Calculated properties

When BaLaSbO5 (No. 14) is calculated with r2SCAN, the formation energy is -2.69 eV per atom.
When TaAs (No. 194) is calculated with r2SCAN, the formation energy is -0.60 eV per atom.
We ran r²SCAN+U+rVV10 on CrSbF10 (P21/c) and found that its formation energy is -2.37 eV per atom.
When ordered Mg0.25Zn0.75S (No. 148) is calculated with r2SCAN, the formation energy is -1.00 eV per atom.
When Ca2RhSi (No. 11) is calculated with r2SCAN, the formation energy is -0.58 eV per atom.
We ran r²SCAN+U on Na3BaCrW2ReO12 (No. 13) and found that its formation energy is -2.30 eV per atom.
When Mn2Sc2S5 (No. 160) is calculated with r²SCAN+rVV10, the formation energy is -1.72 eV per atom.
When Cu2Mo2Te5 (No. 11) is calculated with r²SCAN+rVV10, the formation energy is -0.13 eV per atom.
We ran r2SCAN on Mo2Rh15Pd (No. 187) and found that its formation energy is -0.09 eV per atom.
When NiCu (No. 187) is calculated with r2SCAN, the formation energy is 0.06 eV per atom.
When Sc6Ge (Amm2) is calculated with r2SCAN, the formation energy is -0.11 eV per atom.
We ran PBEsol on RbRh2F6 (No. 227) and found that its formation energy is -1.68 eV per atom.
When Ni12AlO26 (No. 148) is calculated with r2SCAN, the formation energy is -0.98 eV per atom.
When Pu5AgHg2 (Pn-3m) is calculated with r2SCAN, the formation energy is -0.11 eV per atom.
We ran HSE06 on GdAsO3 (P63/mmc) and found that its formation energy is -2.07 eV per atom.
We ran PBEsol on Zr2Fe3Si (No. 194) and found that its formation energy is -0.58 eV per atom.
When Ag2HfIrO5 (No. 1) is calculated with r2SCAN, the formation energy is -1.58 eV per atom.
When B2O2S (No. 8) is calculated with r²SCAN+rVV10, the formation energy is -1.82 eV per atom.
When ordered Ga0.5Al0.5OHF2 (No. 74) is calculated with HSE06, the formation energy is -2.49 eV per atom.
When Co3IrO6 (No. 206) is calculated with r2SCAN, the formation energy is -1.07 eV per atom.
We ran r2SCAN on Ti2Si5 (No. 59) and found that its formation energy is -0.40 eV per atom.
We ran r2SCAN on Re3OsN (No. 187) and found that its formation energy is -0.07 eV per atom.
When Mg2V3S5 (No. 187) is calculated with r2SCAN, the formation energy is -1.44 eV per atom.
We ran r2SCAN on Rb2NiSe3 (P21/m) (no spin) and found that its formation energy is -0.61 eV per atom.